DFT results

* In3Te4 (indium telluride) (R-3m): r2SCAN+rVV10 mass density 6.55 g/cm³, ΔE vs. competing phases 23 meV atom⁻¹, cohesive energy of the solid 2.97 eV/atom, DOS at EF 0.18 per eV per atom
* PbSe2 (lead selenide) (I4/mcm): r2SCAN+rVV10 mass density 7.56 g/cm³, ΔE vs. competing phases 31 meV atom⁻¹, cohesive energy of the solid 3.25 eV/atom, DOS at EF 0.01 per eV per atom
* Y2RhSi3 (P6/mmm): r2SCAN mass density 5.27 g/cm³, ΔE vs. competing phases -27 meV atom⁻¹, cohesive energy of the solid 5.61 eV/atom, DOS at EF 0.41 per eV per atom
* AgCuI2 (silver copper iodide) (P4/nmm): r2SCAN+D4 mass density 6.08 g/cm³, ΔE vs. competing phases 29 meV atom⁻¹
* Hg2PdCl7 (mercury palladium chloride) (P-1): r2SCAN+rVV10 mass density 5.02 g/cm³, ΔE vs. competing phases 38 meV atom⁻¹, cohesive energy of the solid 2.24 eV/atom
* Ac2BrF5 (P-3m1): r2SCAN mass density 6.92 g/cm³, cohesive energy of the solid 5.81 eV/atom
* intermetallic Ac2RuIn (Pmmn): r2SCAN+rVV10 mass density 9.09 g/cm³, cohesive energy of the solid 4.57 eV/atom, DOS at EF 0.82 per eV per atom
* TlHf2ZrS6 (Cm): r2SCAN mass density 5.19 g/cm³, ΔE vs. competing phases -3 meV atom⁻¹, cohesive energy of the solid 5.47 eV/atom, DOS at EF 0.32 per eV per atom
* ZrTa4B10 (zirconium tantalum boride) (Cmmm): r2SCAN mass density 10.97 g/cm³, ΔE vs. competing phases 49 meV atom⁻¹, cohesive energy of the solid 7.39 eV/atom, DOS at EF 0.28 per eV per atom
* La3InBr3 (lanthanum indium bromide) (Pm-3m): r2SCAN+rVV10 mass density 5.30 g/cm³, cohesive energy of the solid 4.37 eV/atom, DOS at EF 0.24 per eV per atom
* Ba3ZrO5 (P4/mmm): r2SCAN mass density 5.92 g/cm³, cohesive energy of the solid 6.12 eV/atom
* Y3O4Cl (P4/mmm): r2SCAN mass density 4.53 g/cm³, cohesive energy of the solid 6.66 eV/atom
* ScCo4B4 (scandium cobalt boride) (I4_1/acd): r2SCAN mass density 6.50 g/cm³, ΔE vs. competing phases 2 meV atom⁻¹, cohesive energy of the solid 5.74 eV/atom, DOS at EF 0.27 per eV per atom
* Co2CuGe (cobalt copper germanide) (P-3m1): r2SCAN mass density 8.99 g/cm³, ΔE vs. competing phases 106 meV atom⁻¹, cohesive energy of the solid 4.25 eV/atom, DOS at EF 0.39 per eV per atom
* RbTa2AsS2 (P6_3/mmc), spin polarization neglected: r2SCAN+rVV10 mass density 8.34 g/cm³, cohesive energy of the solid 5.53 eV/atom, DOS at EF 0.15 per eV per atom
* Zn4B6O13 (I-43m): r2SCAN mass density 4.27 g/cm³, ΔE vs. competing phases -51 meV atom⁻¹, cohesive energy of the solid 5.78 eV/atom